With PBEsol, we obtain for Zn2SeTe (R3m) (+3% biaxial strain in the (0001) plane, other dimensions held) (remark: without LO-TO splitting) a highest-frequency Γ mode without LO–TO splitting of 201 cm⁻¹.
Calculations on monoclinic Mg2Pt (C2/c, monoclinic) with PBEsol (remark: without LO-TO splitting) yield a highest-frequency Γ mode without LO–TO splitting of 371 cm⁻¹.